compound & system & theory & remark & result \\
\hline
reaction SiI* → I* + Si* on Si-terminated MnP-type RhSi(011) (axes b < a < c) & - & RPBE//rev-vdW-DF2 & not checked against measurements & reaction energy at infinite separation of the adsorbed species -0.01 eV \\
AlH3Cl* + MoCl3* → MoHCl3* + AlH2Cl* on Mo(110) & - & r2SCAN+rVV10//rev-vdW-DF2 & this method puts whole depositions too far uphill; a bond is so stretched that an adsorbate may be little more than its pieces & reaction energy at infinite separation of the adsorbed species -1.07 eV \\
H-transfer step from adsorbed CH3CHC(O)CHCHCHCH to the Ir(111) surface, CH3CHC(O)CHCHCHCH* → CH3CHC(O)CHCHCHC* + H* & - & r2SCAN+rVV10//rev-vdW-DF2 & not checked against measurements & reaction energy at infinite separation of the adsorbed species -0.06 eV \\
Ru (0001), bare & reaction HfCp2Me2 → C12H15Hf* + H* (by C-H scission; HfCp2Me2 = bis(cyclopentadienyl)dimethylhafnium), 1.01 nm² supercell & RPBE//r2SCAN+rVV10 & not checked against measurements & reaction energy to the adsorbed products, relative to the separated reactants 0.17 eV \\
the reaction CpH* → (Cp)* + H* on Si-terminated Mo3Si(110) & - & RPBE//rev-vdW-DF2 & not checked against measurements & reaction energy at infinite separation of the adsorbed species 0.26 eV \\
conversion of adsorbed CH3N(C)CH2CCH2 and adsorbed oxygen into adsorbed CH3N(C)CH2CCH and adsorbed OH on Ni(111) & - & rev-vdW-DF2 & not checked against measurements & reaction energy at infinite separation of the adsorbed species -0.54 eV \\
conversion of adsorbed Rh(CH3)F5 and adsorbed hydrogen into adsorbed RhF5 and adsorbed CH4 on Rh(111) & - & r2SCAN+rVV10//rev-vdW-DF2 & this method puts whole depositions too far uphill; the energy of spin polarization is rev-vdW-DF2's; the slab's lower magnetic state isn't used & reaction energy at infinite separation of the adsorbed species -0.78 eV \\
scission of surface-bound CH3N(CH)CH3 into surface-bound N(CH3)2 and CH on the Al/Ni termination of NiAl(110) & - & optB88-vdW//rev-vdW-DF2 & not checked against measurements & reaction energy at infinite separation of the adsorbed species -0.07 eV \\